Calculated properties

In3Sn intermetallic [I4/mmm, No. 139]
functional: PBEsol
atomic volume: 25.9 Å³ per atom

K3LiO2 [Pn-3m]
functional: PBEsol
atomic volume: 18.8 Å³ per atom